Simulation summary

r2SCAN+rVV10 gives cubic MgPd(100) deposited on orthorhombic ThS2(100) (remark: this method failed a lab check: work of separation) a work of separation per unit area of 1.57 J m-2.
r2SCAN with HSE06's edges predicts that orthorhombic Ti2C (dititanium carbide) (space group Pnma) has an electron Schottky barrier at the interface with GaN(10−10) from r2SCAN using HSE06 band edges of 0.82 eV and a ΦBp on GaN(10−10) (r2SCAN, HSE06 band edges) of 2.38 eV.
r2SCAN+rVV10 with HSE06 band edges gives hexagonal BaAgSb(0001) covered by monoclinic La2Si2O7(100) a band offset VBM(La2Si2O7) − VBM(BaAgSb) of -5.11 eV and a band offset CBM(La2Si2O7) − CBM(BaAgSb) of 1.49 eV.
r2SCAN+rVV10 gives hexagonal ScB2(0001) deposited on orthorhombic LaCrO3(110) (remark: this method failed a lab check: work of separation) a work of separation per unit area of 2.57 J m-2.
r2SCAN+rVV10 gives trigonal Ta2N(11-2-1) deposited on cubic PbSe(110) a d_min (film–substrate) of 2.59 angstrom and an interface dipole of 0.169 eV.
r2SCAN+rVV10 with HSE06 band edges gives Fm-3m GeTe(110) on P3121 B2O3(01-11) a band offset VBM(GeTe) − VBM(B2O3) of 5.11 eV and a band offset CBM(GeTe) − CBM(B2O3) of -3.12 eV.
r2SCAN+rVV10 predicts that R-3m NaScO2(0001) on Pnma YFeO3(110) has a work of separation per unit area of 1.47 J m-2, a d_min (film–substrate) of 2.22 angstrom and an interface dipole of -4.97 eV.
r2SCAN+rVV10 gives tetragonal NbPd3(001) deposited on monoclinic Bi2Se3O10(100) (remark: this method failed a lab check: work of separation) a work of separation per unit area of 3.91 J m-2.
r2SCAN+rVV10 gives tetragonal Hf3Si2(110) deposited on tetragonal ZrO2(101), fit 3 (remark: this method failed a lab check: work of separation) a work of separation per unit area of 2.38 J m-2.
r2SCAN+rVV10 predicts that P42/mnm TaO2(100) on Cmc21 Si2N2O(100), fit 2 has a d_min (film–substrate) of 1.68 angstrom.
DFT (r2SCAN) predicts that cubic MoSi (space group P2_13) has a volume per atom of 14 Å^3/atom.
r2SCAN+rVV10 with HSE06 band edges gives rhombohedral AlF3(10-14) covered by orthorhombic ScAlN2(110) [wurtzite (10-10)] a band offset VBM(ScAlN2) − VBM(AlF3) of 3.78 eV and a band offset CBM(ScAlN2) − CBM(AlF3) of -2.76 eV.
HSE06 + spin-orbit coupling gives In0.5Al0.5P/AlAs on GaAs(001) a band offset CBM(AlAs) − CBM(In0.5Al0.5P) of -0.0114 eV, a band offset VBM(In0.5Al0.5P) − VBM(AlAs) of -0.217 eV, a computed Eg(In0.5Al0.5P) of 2.20 eV and a computed Eg(AlAs) of 1.97 eV.
r2SCAN+rVV10 with HSE06 band edges gives a ZrSeS/MoTeS van der Waals heterostructure (remark: this method failed a lab check: barrier for holes) a band offset VBM(MoTeS) − VBM(ZrSeS) of 0.00215 eV.
r2SCAN+rVV10 with HSE06 band edges gives tetragonal LuPO4(100) covered by orthorhombic KAs(010) a band offset VBM(KAs) − VBM(LuPO4) of 5.07 eV and a band offset CBM(KAs) − CBM(LuPO4) of -1.87 eV.
r2SCAN+rVV10 predicts that monoclinic Pd7Se2(100) deposited on tetragonal FeSn2(110) has a work of separation per unit area of 2.61 J m-2, a d_min (film–substrate) of 2.52 angstrom and a contact potential difference of 0.561 eV.
r2SCAN with HSE06 band edges predicts that Fe3Ge on Si(111) has an n-type Schottky barrier of 0.579 eV and a p-type Schottky barrier of 0.540 eV.
r2SCAN+rVV10 with HSE06 band edges gives cubic Gd2Sn2O7(110) covered by monoclinic Lu2WO6(001) (remark: 4f levels left out) a band offset VBM(Lu2WO6) − VBM(Gd2Sn2O7) of -0.00312 eV and a band offset CBM(Lu2WO6) − CBM(Gd2Sn2O7) of 0.184 eV.
r2SCAN+rVV10 with HSE06 band edges predicts that a hexagonal AlB2(10-11)/cubic Y3Al5O12(110) Schottky contact (remark: this method failed a lab check: a barrier's change between two metals on one substrate) has an n-type Schottky barrier of 1.39 eV and a p-type Schottky barrier of 4.86 eV.
r2SCAN+rVV10 predicts that cubic YB6(110) deposited on cubic PbTiO3(100) has a d_min (film–substrate) of 1.43 angstrom and an interface dipole of 1.78 eV.
DFT (r2SCAN) gives the interface between a-P0.8In0.2O2.3 and GaN (remark: a learned potential made the glass) a volumetric mass density of the gate dielectric of 2.60 g/cm³ and an optical permittivity of the dielectric of 2.17.
r2SCAN+rVV10 predicts that cubic Cu(111) deposited on cubic ScN(100), fit 2 has a d_min (film–substrate) of 2.07 angstrom and an interface dipole of 1.57 eV.
HSE06 + spin-orbit coupling predicts that a ZnxCd1−xTe (x = 0.3125)/MgTe heterostructure grown on Zn0.375Cd0.625Te(001) has a band offset CBM(MgTe) − CBM(Zn0.3125Cd0.6875Te) of 0.877 eV, a band offset VBM(Zn0.3125Cd0.6875Te) − VBM(MgTe) of 0.740 eV, a computed Eg(Zn0.3125Cd0.6875Te) of 1.40 eV and a computed Eg(MgTe) of 3.02 eV.
HSE06 + spin-orbit coupling predicts that In0.1875Al0.8125N/Al0.5Ga0.5N on GaN(0001) has a band offset CBM(Al0.5Ga0.5N) − CBM(In0.1875Al0.8125N) of 0.278 eV and a computed Eg(Al0.5Ga0.5N) of 4.12 eV.